{"formula": "cubic aluminum", "sg": "Fm-3m", "case": "interstitial S (S_i), P_S2 = 1 bar, solid solution only, compounds not considered", "xc": "r2SCAN+rVV10 on rescaled r2SCAN geometries", "remark": "not checked against measurements", "log₁₀ solubility of S (S/host atomic ratio) at 100 °C": -23.2, "log₁₀ solubility of S (S/host atomic ratio) at 400 °C": -15.0, "log₁₀ solubility of S (S/host atomic ratio) at 800 °C": -11.1}
{"formula": "cubic zirconium nitride", "sg": "Fm-3m", "case": "interstitial S (S_i), host N forced off its site and replaced there by S, exposed to 1 bar S2 gas, compound formation suppressed", "xc": "PBEsol on rescaled r2SCAN geometries", "remark": "not checked against measurements; the lowest interstitial has a host atom off its site, which may take a high barrier to reach; in the undisturbed crystal it would dissolve less, bind to vacancies much more strongly and perhaps move faster; the small cell strains the interstitial, raising its energy", "log₁₀ solubility of S (S/host atomic ratio) at 100 °C": -66.9, "log₁₀ solubility of S (S/host atomic ratio) at 400 °C": -39.0, "log₁₀ solubility of S (S/host atomic ratio) at 800 °C": -25.9}
{"formula": "tetragonal dititanium nitride", "sg": "P42/mnm", "case": "interstitial S (S_i), host N forced off its site and replaced there by S, exposed to 1 bar S2 gas, compound formation suppressed", "xc": "RPBE on rescaled r2SCAN geometries", "remark": "not checked against measurements; the lowest interstitial has a host atom off its site, which may take a high barrier to reach; in the undisturbed crystal it would dissolve less, bind to vacancies more strongly and perhaps move faster; beyond the dilute limit, so only a formal value", "log₁₀ solubility of S (S/host atomic ratio) at 100 °C": -1.5}
{"formula": "tetragonal tantalum", "sg": "P42/mnm", "case": "one sulfur atom captured by a single vacancy, ground-state Ta site, vacancies at equilibrium, 1 bar H2S + 1 bar H2, ignoring compound formation", "xc": "PBEsol on rescaled r2SCAN geometries", "remark": "not checked against measurements; beyond the dilute limit, so only a formal value", "log₁₀ solubility of S (S/host atomic ratio) at 100 °C": 6.0, "log₁₀ solubility of S (S/host atomic ratio) at 400 °C": 1.9, "log₁₀ solubility of S (S/host atomic ratio) at 800 °C": 0.2}